Simulation summary

BKS (force field) gives beta-cristobalite SiO2 [I-42d] (remark: doubtful) an energy relative to the rutile structure of 134.7 meV/atom.